{"compound": "In3AlAs3Sb", "space_group": "Pm", "system": "neutral As-on-Al antisite, 32-atom cell", "method": "r2SCAN", "average nearest-neighbor outward relaxation at the defect site [Å]": 0.109, "largest displacement magnitude among host-lattice atoms [Å]": 0.263}
{"compound": "monoclinic Ga₆NP₃As₂", "space_group": "Pm", "system": "neutral Ga on the As site (site 1 of 2), supercell of 24 atoms", "method": "r2SCAN", "average nearest-neighbor outward relaxation at the defect site [Å]": 0.029, "largest displacement magnitude among host-lattice atoms [Å]": 0.066}
{"compound": "tetragonal TaNbCo₅Ni", "space_group": "P4/mmm", "system": "neutral Co vacancy (next to 8 Co and 4 Nb), supercell of 32 atoms", "method": "r2SCAN", "average nearest-neighbor outward relaxation at the defect site [Å]": -0.001, "largest displacement magnitude among host-lattice atoms [Å]": 0.013}
{"compound": "rhombohedral WPt₅", "space_group": "R32", "system": "neutral Pt on the W site, supercell of 24 atoms", "method": "r2SCAN", "average nearest-neighbor outward relaxation at the defect site [Å]": 0.039, "largest displacement magnitude among host-lattice atoms [Å]": 0.075}
{"compound": "Cu7Ge", "space_group": "Fm-3m", "system": "neutral Cu vacancy (next to 12 Cu), 32-atom cell", "method": "r2SCAN", "average nearest-neighbor outward relaxation at the defect site [Å]": -0.012, "largest displacement magnitude among host-lattice atoms [Å]": 0.012}
{"compound": "orthorhombic CdZnGeO₄", "space_group": "Cmcm", "system": "neutral Zn vacancy, supercell of 28 atoms", "method": "r2SCAN", "average nearest-neighbor outward relaxation at the defect site [Å]": 0.143, "largest displacement magnitude among host-lattice atoms [Å]": 0.239}
{"compound": "cubic V₃W", "space_group": "Fm3̄m", "system": "neutral W vacancy, supercell of 32 atoms", "method": "r2SCAN", "average nearest-neighbor outward relaxation at the defect site [Å]": -0.141, "largest displacement magnitude among host-lattice atoms [Å]": 0.141}
{"compound": "tetragonal PtNi₄CuAl₆", "space_group": "P4mm", "system": "neutral Al vacancy (next to 6 Al, 2 Cu and 6 Ni), supercell of 24 atoms", "method": "r2SCAN", "remark": "doubtful: the result may have an error that comes from the set-up or the analysis", "average nearest-neighbor outward relaxation at the defect site [Å]": -0.033}